When AlGa2 in I4/mmm (lattice fixed to that of InGa2) is calculated with WC (remark: doubtful), the average band velocity magnitude at EF is 10.55 10⁵ m/s. We ran TASK on InBi in P4/mmm (at 1 GPa) (remark: doubtful) and found that its average band velocity magnitude at EF is 9.597 10⁵ m/s. We ran LDA on FeCoPtNi in Pmmm (+1% biaxial strain in the (001) plane) (remark: doubtful) and found that its average band velocity magnitude at EF is 3.413 10⁵ m/s. We ran PBEsol on B2 PbSe and found that its average band velocity magnitude at EF is 5.049 10⁵ m/s. We ran PBEsol on hcp Co (remark: doubtful) and found that its average band velocity magnitude at EF is 3.330 10⁵ m/s. We ran rev-vdW-DF2 on B11 TiAg in P4/nmm (remark: doubtful) and found that its average band velocity magnitude at EF is 3.421 10⁵ m/s. When WCo2Ni in P4/mmm is calculated with MS1, the average band velocity magnitude at EF is 2.293 10⁵ m/s. When LuZrSi2 in Amm2 (on the lattice of YLuSi2) is calculated with HSEsol, the average band velocity magnitude at EF is 4.655 10⁵ m/s.